crystal & case & theory & remark & E$_{c}$,int from the path's maximum slope, forward direction [MV/cm] & intrinsic coercive field from the maximum slope of the switching path, backward [MV/cm] \\
\hline
wurtzite-type AlN with gadolinium substituted on 8.33% of the cation sites & fully relaxed, one Al$_{44}$Gd$_{4}$N$_{48}$ SQS, uniform switching through the layered hexagonal (P6_3/mmc) structure & DFT-r2SCAN & the same calculation in r2SCAN+rVV10 missed its lab check; real films switch at far lower fields & 30.9 & 30.9 \\